DFT results

| Formula | System | Theory | Remark | Result |
|---|---|---|---|---|
| gas-phase reaction Sn(NEtMe)2 → SnH(NEtMe) + MeN=CHMe | - | PBE0-D3(BJ) | not checked against measurements | one-step enthalpy of the transition state relative to the reactants at 298 K 127.3 kJ/mol; Δ‡S (one step, 298 K, 1 bar) 3 J/(mol K) |
| amorphous multicomponent oxide with In, Ga and Zn cations in a mole ratio of 2:2:1 | Ga atom (bonded to 5 O at 1.86 to 2.06 Å) (the 2nd highest in coupling of 3 such), pristine, quenched model 5 | DFT (r2SCAN) | such values missed their lab check; a learned potential made the glass | gallium-71 quadrupolar coupling C_Q -12.4 MHz; EFG asymmetry parameter η 0.63 |
| step SiCl* + H* → HCl* + Si* on the (111) facet of Ir | - | RPBE//rev-vdW-DF2 | not checked against measurements | surface reaction energy ΔE, each adsorbate in its own cell 1.90 eV |
| freestanding (-111)-oriented monoclinic HfO2 (P21/c) thin film with a thickness of 6 cation layers | bare, doped with 1 Al for Hf and 1 interstitial H per 44 Å² cell, dopants in the second cation layer | one-shot HSE06 on r2SCAN+rVV10 orbitals and geometries | not checked against measurements | dopant solution energy (sources: corundum and H2O, sink: monoclinic HfO2) 0.972 eV per Al |
| amorphous InGaZnO4 of low density (5.24 g/cm³) | O atom (bonded to 2 Ga and 2 Zn; 3.83 Å from the defect) at an O vacancy holding one H (charge +1; as H on metal; the missing O was bonded to 2 In and 2 Zn; nearest metals In at 2.0 Å, Zn at 2.2 Å, In at 2.2 Å, Zn at 2.3 Å and Ga at 3.4 Å) | DFT (r2SCAN) | such values missed their lab check; a learned potential made the glass; the sign means little, as η is near 1 | C_Q(¹⁷O) 3.02 MHz; EFG asymmetry parameter η 0.97 |
| amorphous multicomponent oxide with In, Ga and Zn cations in a mole ratio of 1:1:4 | O atom (bonded to 1 In, 1 Ga and 1 Zn; 3.88 Å from the defect) at interstitial H (charge +1; as a hydroxyl; nearest metals Ga at 2.5 Å, Zn at 2.5 Å, Zn at 2.5 Å, Zn at 2.6 Å and Zn at 2.9 Å) | DFT (r2SCAN) | such values missed their lab check; a learned potential made the glass | C_Q(¹⁷O) 5.27 MHz; EFG asymmetry parameter η 0.53 |
| H interstitial in amorphous In-Zn-O (In:Zn = 5:1) | sample-averaged | HSE06 (relaxed in HSE06) | a learned potential made the glass; not checked against measurements; the RPA puts such levels lower in energy; some of its traps are shallow in r2SCAN, and may ionise in a larger cell | defect level +1/-1 below E_C (positive = below the CBM), with each charge state at its minimum-energy site -0.82 eV |
| free pair of neutral nitrogen and tin atoms | lowest-energy electronic solution found, vs. two non-interacting atoms | scalar-relativistic PBE0 | not checked against measurements | interaction energy at a separation of 1.6 Å -0.961 eV; interaction energy at a separation of 1.8 Å -2.493 eV |
| hydroxylated (0001) surface of wurtzite ZnO with 5.6 bridging OH groups per nm² | band of the antisymmetric deformation of CH3 bonded to Si (6 modes per cell) at the reacting site after the step O-H* + SiMe3(NMe2) → O-SiMe3* + HNMe2, 1.1 nm² per periodic cell | DFT (PBEsol) | such values missed their lab check in r2SCAN+rVV10; the slab has an unscreened polarization field; the product may have lower forms | intensity-weighted ⟨ν̃_harm⟩ 1384 1/cm |
| gaseous [(LiI)2]⁻ | doublet, rearranged, anion of: lithium iodide dimer | ωB97X-D3(BJ) | - | E_ZPE 0.079 eV |
| a 4-atom Nb cluster on monolayer WSe2 | unreacted with the surface | DFT (PBEsol) | the same calculation in r2SCAN+rVV10 missed its lab check | energy of the heaped or upright form less the flat-lying form -0.44 eV |
| Al(CH3)2* + MoO2Cl2* → Al(CH3)2Cl* + MoO2Cl* on Mo(321) | - | optB88-vdW//rev-vdW-DF2 | this method puts whole depositions too far uphill | surface reaction energy ΔE, each adsorbate in its own cell -0.01 eV |
| splitting of chemisorbed Al(CH3)ClI into adsorbed Al(CH3)Cl and an iodine adatom on Al-terminated θ-CuAl2(001) | - | harmonic transition-state theory on RPBE//rev-vdW-DF2 | - | log10 k_f(200 °C) in s⁻¹ 10.8; log10 k_f(300 °C) in s⁻¹ 11.2; log10 k_f(400 °C) in s⁻¹ 11.4; log10 of the reverse rate coefficient in s⁻¹ per surface site at 300 °C, for unit coverages of the reacting species 11.6; log10 γ at 300 °C, γ = reaction probability per gas-surface collision 0.0 |
| TaOBr2⁻(g) → TaOBr(g) + Br⁻(g) | - | ωB97M-V//ωB97X-D3(BJ) | not checked against measurements; a ground state's spin is unsure | dissociation energy at 0 K 3.29 eV |
| Si-Ge oxidation reaction of Si(GeH3)(OH)2-GeH3 (a molecular model of SiGe) with aqueous peroxyacetic acid | 3 additional explicit water molecules, 1 M etchant, stepwise oxidation | B3LYP-D4/C-PCM | this method missed its lab check; ωB97M-V's barriers for Ge and SiGe are far above those from measured etch rates | increase in Gibbs energy at 25 °C across the pair of points setting the barrier in ωB97M-V 68.0 kJ/mol |
| In-Zn-O in the amorphous phase (In:Zn at. ratio 2:1) | O atom (bonded to 3 In and 1 Zn at 2.09 to 2.21 Å), pristine, quenched model 2 | LAK on r2SCAN geometries | such values missed their lab check; a learned potential made the glass; the sign means little, as η is near 1 | C_Q(¹⁷O) 2.16 MHz |